When AgPd₄Mg₅ (P4/mmm, #123) is calculated with r²SCAN, the modulus of elasticity in shear is 27.5 GPa, the elastic modulus is 75.1 GPa, the Poisson's ratio ν is 0.37, the density ρ is 6.73 g/cm3, the K is 93.9 GPa and the universal anisotropy is 7.1.